Calculations on the reaction O-SiH2(NHtBu)* + OH → O-SiH(NHtBu)* + H2O (hydrogen abstraction by a radical; following O-H* + SiH2(NHtBu)2 → O-SiH2(NHtBu)* + tBuNH2; the grafted Si is bonded to one O of the surface) on OH-terminated α-cristobalite SiO2(101) with 4.9 OH nm⁻² as single silanols (1.63 nm² cell) with r²SCAN+rVV10 yield a pre-reaction HOMO level of the slab relative to E_vac of -6.45 eV, a pre-reaction slab LUMO (vs. vacuum) of -1.18 eV, an E_HOMO (slab, vs. vacuum, after reaction, any gas product removed) of -4.90 eV and a lowest unoccupied eigenvalue of the final-state slab (E_vac = 0, any gas-phase product removed) of -2.58 eV.
Calculations on the etch step *AlF + *O + HF(g) + H2O(g) → *AlF-F + *O-H + H2O(g), where F is shared with Al (HF splitting its H-F bond over AlF and O, with H2O as the proton's relay) on fluorinated (0001) surface of α-Al2O3, with terminal and bridging F at 5.1 and 5.1 nm⁻² respectively (at a site with one Al that starts bonded to O at 1.78, O at 1.80, O at 1.88, O at 1.92, O at 1.97 and F at 1.89 Å, 1.37 nm² cell) with r²SCAN+rVV10 yield an E_HOMO (slab, before reaction, vs. vacuum) of -10.29 eV and an E_LUMO (slab, before reaction, vs. vacuum) of -3.76 eV.